An O atom (bonded to 1 In, 1 Ga and 1 Zn; 2.47 Å from the defect) at interstitial H (charge +1; as a hydroxyl; nearest metals Ga at 2.4 Å, In at 2.6 Å, Zn at 3.2 Å, Zn at 3.4 Å and Ga at 3.8 Å) in reduced-density amorphous InGaZnO4 (ρ = 5.24 g cm⁻³) was studied in LAK on r²SCAN geometries (remark: such values missed their lab check; a learned potential made the glass; the structure isn't a minimum in HSE06; the sign means little, as η is near 1), where its ¹⁷O quadrupolar coupling constant C_Q equals -3.94 MHz.
An O atom (neighbours Ga at 1.87 Å (which has 3 O), In at 2.14 Å (6 O), In at 2.32 Å (5 O); 3.74 Å from the defect) at an O vacancy holding one H (charge -1; as H on metal; the missing O was bonded to 1 Ga and 2 Zn; nearest metals Zn at 2.0 Å, Zn at 2.0 Å, Ga at 2.1 Å, In at 2.6 Å and Ga at 3.3 Å) in amorphous oxide with a metal composition of In:Ga:Zn = 5:1:3 was studied in DFT-r2SCAN (remark: such values missed their lab check; a learned potential made the glass; metals trap two of the electrons, and in HSE06 such forms are almost never as stable as charge +1), where its ¹⁷O quadrupolar coupling constant C_Q equals 2.53 MHz and its electric-field-gradient (EFG) asymmetry η equals 0.79.
An O atom (bonded to 1 In, 1 Ga and 2 Zn at 1.87 to 2.32 Å) in amorphous oxide with a metal composition of In:Ga:Zn = 3:1:2 (pristine structure from quench run 5) was studied in HSE06 on r²SCAN geometries (remark: such values missed their lab check; a learned potential made the glass; the sign means little, as η is near 1), where its ¹⁷O quadrupolar coupling constant C_Q equals 2.27 MHz.
Within HSE06 on r²SCAN geometries, an O atom (bonded to 3 Ga; 3.74 Å from the defect) at an O vacancy holding one H (charge +1; as H on metal; the missing O was bonded to 1 Ga and 3 Zn; nearest metals Zn at 1.7 Å, Zn at 1.9 Å, Zn at 2.2 Å, Ga at 2.9 Å and Zn at 2.9 Å) in amorphous In-Ga-Zn oxide (In:Ga:Zn = 1:3:6) (remark: such values missed their lab check; a learned potential made the glass) is found to have a ¹⁷O quadrupolar coupling constant C_Q of 6.00 MHz.